Calculated properties

Crystal  Symmetry  System  Method  Remark  Result
WMo  -  (001)-oriented film, t_film ≈ 9 Å, surface ∥ parent {110}_cubic, outermost Mo → Ru  r²SCAN  -  density of states N(E) averaged over approximately E_F ± 0.2 eV 0.995 states/eV per atom
TaC  -  (001)-oriented film, around 11 angstroms thick, outermost tantalum swapped out for niobium  PBE+SOC  -  density of states N(E) averaged over approximately E_F ± 0.2 eV 0.325 states/eV per atom
Ta2WN3  P-62m  -  GGA-PBE  -  density of states N(E) averaged over approximately E_F ± 0.2 eV 0.488 states/eV per atom
HfZrN2(11-20) slab  P-6m2  film thickness 4.7 Å  r²SCAN  -  density of states N(E) averaged over approximately E_F ± 0.2 eV 0.635 states/eV per atom
WPb2(0001) slab  P6222  film thickness 12.6 Å  GGA-PBEsol  -  density of states N(E) averaged over approximately E_F ± 0.2 eV 0.770 states/eV per atom
bct In(101) slab  -  film thickness 10.8 Å  GGA-PBEsol  doubtful  density of states N(E) averaged over approximately E_F ± 0.2 eV 0.374 states/eV per atom
TiAu2(110) slab  I4/mmm  film thickness 7.2 Å  GGA-PBEsol  -  density of states N(E) averaged over approximately E_F ± 0.2 eV 0.864 states/eV per atom; largest atomic spin magnetic moment 0.003 μ_B
TaNbC2(11-20) slab  P-6m2  film thickness 7.4 Å  BLYP  -  density of states N(E) averaged over approximately E_F ± 0.2 eV 0.528 states/eV per atom
SnMgTiTe4  R3m  2D sheet, N = 2 layers  r²SCAN  -  density of states N(E) averaged over approximately E_F ± 0.2 eV 0.450 states/eV per atom; spin polarization near E_F 59.12 %; largest atomic spin magnetic moment 0.588 μ_B
Ta2C  -  (10-10)-oriented film, around 8 angstroms thick, outermost tantalum swapped out for niobium  LDA  -  density of states N(E) averaged over approximately E_F ± 0.2 eV 0.757 states/eV per atom
2H-Ag(0001) slab  -  film thickness 21.1 Å  GGA-PBEsol  -  density of states N(E) averaged over approximately E_F ± 0.2 eV 0.307 states/eV per atom
TaRe  Cmmm  -  r²SCAN+SOC  -  density of states N(E) averaged over approximately E_F ± 0.2 eV 0.430 states/eV per atom; average band velocity magnitude at E_F 7.053 10⁵ m/s